Calculated properties

## Hf3GeSi4O16 (P1)
PBE0 results
remark: doubtful: it includes the strain energy of another functional's geometry
enthalpy of mixing ΔH_mix from the P21 end members HfSiO4 and GeSiO4: -5.990 meV atom⁻¹